First-principles data

formula, symmetry, system, functional, remark, result
reaction Sr(O2CH)2(g) + e⁻ → Sr(O2CH)⁺(g) + O2CH(g) + 2e⁻, -, -, B2GP-PLYP-D3(BJ)//ωB97X-D3(BJ), not checked against measurements, thermochemical threshold energy at 0 K 10.93 eV
amorphous In-Ga-Zn oxide (In:Ga:Zn = 1:1:4), -, "O atom (neighbours Zn at 1.93 Å (which has 3 O), Zn at 1.96 Å (4 O), In at 2.08 Å (6 O), Zn at 2.25 Å (5 O); 3.24 Å from the defect) at an O vacancy (charge +1; the missing O was bonded to 4 Zn; nearest metals Zn at 1.9 Å, Zn at 1.9 Å, Zn at 2.7 Å, Zn at 2.7 Å and Zn at 3.4 Å)", HSE06 on r²SCAN geometries, not checked against measurements; a learned potential made the glass; it may ionize in a larger cell; this form is never the stable one in HSE06, isotropic ¹⁷O hyperfine coupling -29.6 MHz; principal ¹⁷O hyperfine value (smallest in size) -23.4 MHz; principal ¹⁷O hyperfine value (middle in size) -23.7 MHz; principal ¹⁷O hyperfine value (largest in size) -41.8 MHz
monoclinic hafnium oxide, P2_1/c, "(N(O) + Al(Hf)) complex, charge -1, spin 1/2, on the O site with 3 Hf at a mean 2.08 Å, about C1 symmetry", DD-PBE0 on HSE06 geometries, this charge is never the stable one, net spin on all the Al atoms 0.00 electrons; net spin on all the Hf atoms 0.00 electrons; net spin on all the N atoms 0.87 electrons; net spin on all the O atoms 0.13 electrons
4H-silicon carbide, -, "(H(i) + B(Si)) complex, 4H polytype, charge 0, on the Si site with 4 C at 1.89 to 1.90 Å", r2SCAN, such values missed their lab check, "initial-state C 1s binding-energy shift from the perfect crystal (one atom 1.9 Å from the defect's centre, the lower in value of 2 sorts there) -0.02 eV; initial-state C 1s binding-energy shift from the perfect crystal (mean over 3 atoms 1.9 Å from the defect's centre, the higher in value of 2 sorts there) 0.17 eV; initial-state Si 2p binding-energy shift from the perfect crystal (mean over 3 atoms 2.9 Å from the defect's centre) -0.12 eV; initial-state Si 2p binding-energy shift from the perfect crystal (mean over 4 atoms 3.0 Å from the defect's centre) 0.04 eV; initial-state Si 2p binding-energy shift from the perfect crystal (mean over 3 atoms 3.3 Å from the defect's centre) 0.01 eV; initial-state C 1s binding-energy shift from the perfect crystal (mean over 2 atoms 4.8 Å from the defect's centre) 0.07 eV"
amorphous 1:3:6 indium-gallium-zinc oxide, -, "Ga atom (neighbours O at 1.81, 1.81 and 1.89 Å; nearest metal Zn at 2.68 Å; 1.83 Å from the defect) with the most spin in its sphere at an O vacancy (charge +1; the missing O was bonded to 2 Ga and 2 Zn; nearest metals Ga at 1.8 Å, Zn at 2.2 Å, Zn at 2.4 Å, Ga at 3.0 Å and Zn at 3.1 Å)", r2SCAN, a learned potential made the glass; it may ionize in a larger cell; this form is never the stable one in HSE06, net s spin on the atom (in its PAW sphere) 0.090 electrons; net p spin on the atom (in its PAW sphere) 0.099 electrons; net d spin on the atom (in its PAW sphere) 0.008 electrons
tantalum nitride, P-6m2, "silver diffusion by exchange with a vacancy, on N's site, paired with a vacancy of N", HSE06 on r²SCAN geometries, not checked against measurements; an upper bound; a hybrid on so coarse a k-mesh is unreliable in a metal; activation energies built on it missed their lab check, migration barrier (within the (001) plane) 4.06 eV
clean Pt(111), -, "O atom (in ClMoO2; bonded to Mo, and to Pt of the surface) of the adsorbed product of the step MoO2Cl2 → MoO2Cl* + Cl*, coverage 0.94 per nm²", PBEsol ΔSCF on r²SCAN+rVV10 geometries, not checked against measurements; the program warned about the relaxation's electronic state; the product may have lower forms, "core-level O 1s binding-energy shift (relative to O bonded to Mo in gaseous MoO2Cl2, after adding the adsorbate-free surface's work function) -2.64 eV"
"aqueous conversion of [Bi(HO2)2(H2O2)(OH)] (distorted seesaw, singlet, ligand bound by 2 O and 1 OH, protonated at O ×3 and coordinated O) to [Bi(HO2)3(H2O)2] (square pyramidal, singlet, ligand bound by 3 O, protonated at O ×3)", -, "balanced by liquid water; ligand, in any protonation state: peroxide", PBE0-D3(BJ)/SMD//B3LYP-D4 with no outer waters, not checked against measurements, standard Gibbs energy change at 25 °C 16.0 kJ/mol
reaction in which aqueous H2O2 retains its O–O bond while splitting the Zr–N bond of a Zr(OH)3-NHZr(OH)3 cluster mimicking an oxidized zirconium nitride surface, -, "3 further explicit waters, etchant at 1 mol/L, a path on which the metal first binds the new group", ωB97M-V/SMD//B3LYP-D4, "this method missed its lab check; the change with temperature is unreliable; the metal has fewer neighbors than in many solids, so may react far more easily than its film; the metal may hold too few waters; ωB97M-V's barriers on metals are below measured ones; forms with a further bridge, which can be much lower, were left out", "Gibbs energy barrier at 80 °C (largest rise from the reactants or any minimum reached first) 59.5 kJ/mol; log10 of the Eyring rate per bond in s⁻¹ (80 °C, 1 mol/L of etchant) 4.1"
lead zirconate, Pbam, "point defect Y(Pb), on the 4h site with 8 O neighbours at a mean 2.73 Å", r²SCAN with HSE06 band edges, less sure for a partly filled d or f shell; the host's gap is unsure; the carriers probably lie mostly on the host's atoms; the carriers may be the host's own; this method missed its lab check, transition level above valence band (+1/-1) 3.56 eV; transition level below conduction band (+1/-1) 0.30 eV
the reaction Sc(CH3NCH2)(N(CH3)2)2* → Sc(N(CH3)2)2* + CH3NCH2* on Al/Sc-terminated Al3Sc(111), -, -, harmonic transition-state theory on rev-vdW-DF2, this method missed its lab check on barriers, "log10 of the forward rate constant in s⁻¹ (200 °C) 8.5; log10 of the forward rate constant in s⁻¹ (300 °C) 9.3; log10 of the forward rate constant in s⁻¹ (400 °C) 9.9; log10 of the backward rate constant in s⁻¹ (300 °C, per site at unit coverages) 7.8"
"surface reaction CHOH_ads → CH_ads + OH_ads on NiSi2(111), Si termination", -, -, rev-vdW-DF2, -, C-O distance in the transition state (breaking bond) 1.93 Å; magnitude of the transition state's imaginary frequency (rigid slab) 390 cm-1; net Bader charge on the adsorbate in the transition state -1.32 e; zero-point correction to the forward barrier -0.07 eV
amorphous 10:1:1 indium-gallium-zinc oxide, -, "O atom (bonded to 3 In and 1 Zn; 3.60 Å from the defect) at an O vacancy (charge 0; the missing O was bonded to 3 In; nearest metals In at 1.7 Å, In at 2.1 Å, In at 2.1 Å, In at 3.1 Å and In at 3.6 Å)", r2SCAN, not checked against measurements; a learned potential made the glass; with the core hole its sign may differ, initial-state O 1s binding-energy shift (relative to its element's mean in the defect-free film) -0.02 eV; initial-state O 1s binding-energy shift (relative to the same atom without the defect) 0.06 eV
(0001) face of ruthenium with 25% of its hcp hollows filled by oxygen in a 2×2 superstructure, -, "C atom (bonded to 2 H, O and C) of intact adsorbed BuOH, coverage 0.99 per nm²", PBEsol ΔSCF on r²SCAN+rVV10 geometries, "its lab check passed, but had no case like this", "core-level C 1s binding energy (from the Fermi level, calibrated to one measured line) 286.08 eV"
dissociative electron capture by gaseous Zr(O)H to give ZrH⁻ and atomic oxygen, -, -, CCSD(T)//ωB97X-D3(BJ), not checked against measurements; some of this molecule's thresholds have a large triples correction, thermochemical threshold energy at 0 K 7.23 eV
clean Co(0001), -, "O atom (in ClMoO2; bonded to Mo) of reacted MoO2Cl2 (split into ClMoO2 (on Co) and Cl (on Co)), coverage 1.19 per nm²", r²SCAN on r²SCAN+rVV10 geometries, other products may be lower, "Bader charge of O (ground state) -0.80 e; Bader charge of O (with the core hole, counting its charge) -0.59 e; adsorbate's gain of Bader electrons with the core hole (which overstates the charge transfer) 0.94"
amorphous Al2O3 film surface with an areal OH density of 7.2/nm², -, "reaction O-H* + MoO2Cl2 → O-MoO2Cl* + HCl at a full inhibitor layer of butyltrihydroxysilane (bound by Si(nBu)(OH)3 + OH* → SiC4H11O3* + H2O; 3.6 per nm²), 1.11 nm² cell", rev-vdW-DF2//r²SCAN+rVV10, not checked against measurements; one patch of a glass that a learned potential made; the separated products may be too high; the slab has a lower form, reaction energy (from the separated reactants to the separated products) 0.23 eV
activated complex in the gas-phase protolytic reaction between SnCl4 and N2H4 that yields Sn(NH2NH)Cl3 and HCl, -, singlet path, ωB97X-D3(BJ), -, magnitude of the imaginary frequency 253 cm-1; total Hirshfeld charge on the first reactant's atoms -0.13 e
"bare tetragonal SrTiO3(001), TiO2-ended", -, "etch step *TiF + HF(g) → *TiF-F + H (on 1 O) (HF splitting its H-F bond; once the site has reacted with 1 HF), 1.21 nm² cell", ωB97M-V//r²SCAN+rVV10, not checked against measurements; a barrierless path may exist; a higher saddle may lie on the way; a lower path may exist; a surface atom is also pulled from its site, activation barrier (from the adsorbed state) 1.18 eV; transition-state energy (relative to the separated reactants) 0.23 eV; reverse barrier 1.06 eV
removal of one chlorine atom from an isolated TiClBr2 molecule to leave TiBr2, -, -, PBE0-D3(BJ)//ωB97X-D3(BJ), not checked against measurements, bond dissociation energy at 0 K 4.41 eV
reaction RuH2(PF3)3(g) → RuH2(PF3)2(g) + PF3(g), -, -, ωB97M-V//ωB97X-D3(BJ), not checked against measurements, bond dissociation energy at 0 K 1.73 eV
rhodium, Fm-3m, "Al randomly substituted for Rh, 12.0 per 100 lattice sites", PBEsol, -, "root-mean-square displacement of the atoms from their lattice sites 0.04 Å; largest principal strain against the perfect crystal at equal volume (in any cell, uncertain by up to 2 points) 0.3 %"
the gas-phase dissociative ionization e⁻ + GaCl2(OtBu) → GaCl2⁺ + OtBu + 2 e⁻, -, -, B2GP-PLYP-D3(BJ)//ωB97X-D3(BJ), not checked against measurements, thermochemical threshold energy at 0 K 11.98 eV
tetragonal (P42/nmc) ZrO2 with Si on 6.25% of the cation sites, -, "clamped to the polar phase's (001) plane at 0% biaxial strain, in its own lowest orientation, one quasi-random Zr30Si2O64 cell", r²SCAN+rVV10, "not checked against measurements; the tetragonal cell is distorted, and is tetragonal only on average", shortest edge of the pseudocubic cell 5.049 Å; middle edge of the pseudocubic cell 5.056 Å; longest edge of the pseudocubic cell 5.306 Å
magnesium oxide, -, "point defect Cr(Mg), charge +1, 3 unpaired electrons, no free-carrier scattering, 1e20 defects/cm³", r²SCAN + T-matrix and Boltzmann transport, this method missed its lab check on dopants that give free carriers; the defect's scattering is probably a little low; leaves out scattering by the defect's spin or reorientation, mean phonon-defect scattering rate from the force-constant change alone (2 THz) 0.012 ns⁻¹; mean phonon-defect scattering rate from the force-constant change alone (3 THz) 0.061 ns⁻¹; mean phonon-defect scattering rate from the force-constant change alone (4 THz) 0.22 ns⁻¹; mean phonon-defect scattering rate from the force-constant change alone (6 THz) 2.6 ns⁻¹; mean phonon-defect scattering rate from the force-constant change alone (8 THz) 22 ns⁻¹; mean phonon-defect scattering rate from the force-constant change alone (12 THz) 76 ns⁻¹
B2 ruthenium aluminide, Pm-3m, point defect Ru(Al), PBEsol, not checked against measurements, isotropic principal value of the elastic dipole (positive if it expands the crystal) 2.6 eV
GeAsSe, Pnna, point defect Br(Se), HSE06, a further charge may be stable; this method missed its lab check, highest stable charge 1 e; lowest stable charge -1 e
AbA-BcB-CaC-stacked WSe2/MoSe2/WSe2 heterotrilayer (bottom layer first), -, "sites lettered from the bottom, anions in capitals, strained to a common lattice", r²SCAN+rVV10, not checked against measurements, valence band maximum relative to the vacuum above (at Γ) -5.241 eV; share of the valence band maximum on layer 1 from the bottom 16 %; share of the valence band maximum on layer 2 from the bottom 50 %; share of the valence band maximum on layer 3 from the bottom 34 %; conduction band minimum relative to the vacuum above (at K) -4.023 eV; share of the conduction band minimum on layer 1 from the bottom 0.00 %
TaB2, P6/mmm, Cu on B's site, PBEsol on r²SCAN geometries, not checked against measurements, solution energy (against bulk Cu and bulk B) 1.09 eV
carbon, Fd-3m, "under a constant hydrostatic pressure of 8 GPa, in shear on (111) along [11-2], other stresses relaxed, stress and strain counted from the hydrostatic state", r2SCAN, -, strain enthalpy (at 21% shear strain) 351.2 meV/atom; strain enthalpy (at 24.5% shear strain) 460.8 meV/atom; strain enthalpy (at 28% shear strain) 577.5 meV/atom; strain enthalpy (at 31.5% shear strain) 698.8 meV/atom; strain enthalpy (at 32.6% shear strain) 735.6 meV/atom; strain enthalpy (at 33.2% shear strain) 757.7 meV/atom
"clean Si(001)-2×1, with its top layer of Ge", -, "reaction Al (adatom) + Ge (top layer) → Al (top layer) + Ge (adatom) (incorporation of an adatom), 2.36 nm² cell", HSE06-D3(BJ)//r²SCAN+rVV10, not checked against measurements; includes a rearrangement of the surface, incorporation energy (negative if favourable) 0.03 eV
zinc sulfide, P6_3mc, "cubic stacking band of 4 layers on (0001), both faces together, repeated every 56 Å", HSE06 on r²SCAN geometries, not checked against measurements, calculated band gap narrowing 0.025 eV; valence band edge relative to the perfect crystal's 0.000 eV; conduction band edge relative to the perfect crystal's -0.026 eV; calculated band gap without the fault 3.443 eV